Computed values

r²SCAN on HSE06 geometries run on 3C-carborundum, substitutional N on the C site neighboring the C vacancy, 3C polytype, charge 0, spin 1/2, about Cs symmetry, nucleus: C with 4 Si at 1.87 to 1.89 Å, 1.87 Å from the atom with the most spin, mean of 2 alike (remark: in a test radical the isotropic part was over 25% off the all-electron value) finished: carbon-13 contact hyperfine coupling = 14.9 MHz, dipolar part of the ¹³C hyperfine interaction, (A∥ − A_iso)/2 = 2.27 MHz
r²SCAN+rVV10 run on isolated slab of 6 cation layers cut parallel to the (100) plane of β-Ga2O3 (space group C2/m), indexed with a = 12.2 Å, b = 3.0 Å, c = 5.8 Å, (2×1) surface cell, unpassivated (remark: not checked against measurements; the k-mesh can miss a band edge) finished: ionisation energy (mean of both faces) = 7.34 eV, mean of the top- and bottom-surface EAs = 4.44 eV, calculated energy band gap (counting any surface states) = 2.90 eV
r²SCAN-D4/SMD//B3LYP-D4 run on the aqueous cleavage of the Si-C bond of SiF3-CH2SiH3 (a cluster model of SiC or SiCO) by water, 3 further explicit waters, in pure water, associative path (remark: this method missed its lab check) finished: Gibbs energy ΔG of the post-reactive complex relative to the reactants at infinite separation (25 °C) = -60.5 kJ mol⁻¹
HSE06-D3(BJ)//r²SCAN+rVV10 run on YF3(010), reaction Y* + 3 F* + SiCl4(g) → Y vacancy + YF2Cl(g) + SiFCl3(g) at a top Y atom (originally bonded to 8 F), cell area 1.66 nm² (remark: r2SCAN+rVV10 missed its lab check on which materials etch) finished: overall reaction energy per atom removed = 5.48 eV
HSE06 at r²SCAN's lattice run on elemental silicon, substitutional Sb dopant neighboring N at an interstitial site, charge +2, Cs symmetry, local vibrational mode: the highest of 2, mainly a stretch of Si-N finished: harmonic vibrational frequency (64-site supercell, single k-point) = 900 cm^-1
ωB97X-D3(BJ) run on an intermediate of the gas-phase ligand exchange Rh(CH2CHCH2)3 + Al(CH3)2Cl → Rh(CH2CHCH2)2Cl + Al(CH2CHCH2)(CH3)2, singlet, with both the old and the new bonds finished: entropy with respect to the infinitely separated reactants (298 K, 1 bar) = -190.1 J/(mol K), overall charge on the first reactant's atoms by Hirshfeld (stockholder) partitioning = 0.24 e
r²SCAN-D4//ωB97X-D3(BJ) run on product-side complex on the gas-phase ligand-exchange pathway from InF3 + AlCl3 to InClF2 + AlCl2F, spin singlet (remark: not checked against measurements) finished: ΔH(298 K) relative to separated reactants = -297.6 kJ mol⁻¹
ωB97M-V//ωB97X-D3(BJ) run on gaseous VO(OH)3, name: trihydroxooxovanadium (remark: not checked against measurements; unsure, as CCSD(T) disagrees) finished: vertical electron affinity = 0.69 eV, adiabatic electron affinity = 1.69 eV, anion vertical electron detachment energy (VEDE) = 2.81 eV
r²SCAN+rVV10 run on H_Se point defect in suspended monolayer 1T-PtSe2 (remark: such values missed their lab check) finished: E(+/0) - E_VBM = 0.39 eV, E_CBM - E(+/0) = 1.18 eV, vacuum-referenced (+1/0) charge transition level = -5.56 eV, E(0/−) - E_VBM = 1.25 eV, E_CBM - E(0/−) = 0.32 eV, vacuum-referenced (0/-1) charge transition level = -4.70 eV
optB88-vdW//r²SCAN+rVV10 run on amorphous MoO3 with an OH density of 4.1 nm⁻², as a model of native Mo oxide, reaction Ru(EtCp)(NC4H4) → C11H12NRu* + H* (by C-H scission; Ru(EtCp)(NC4H4) = (ethylcyclopentadienyl)(pyrrolyl)ruthenium), supercell area of 1.46 nm² (remark: r2SCAN+rVV10 missed its lab check on barriers; from a constrained structure, not a true saddle; its electronic state is in doubt; one patch of a glass that a learned potential made) finished: energy barrier with respect to the adsorbed state = 2.57 eV, saddle-point energy relative to the isolated reactants = 1.03 eV
DFT (LDA) run on perovskite-type CaTiO3 co-doped on the Ti sublattice with 1 Sc and 1 Nb per 8 formula units, lowest-energy configuration found, zero stress, space group P1, pseudocubic axes with a ≤ b ≤ c (remark: the same calculation in PBEsol on the r2SCAN+rVV10 structure missed its lab check) finished: aa component of the electronic dielectric tensor = 5.92, high-frequency dielectric constant along b = 5.93, clamped-ion dielectric constant in the c direction = 5.94
r²SCAN+rVV10 run on wurtzite AlN with 8.33% Mg and 8.33% Zr on the cation sublattice, (0001) film, +1% biaxial strain, one Al40Mg4Zr4N48 SQS (remark: not checked against measurements) finished: clamped static relative permittivity perpendicular to the c axis = 8.75, ε_33^S (static) = 11.50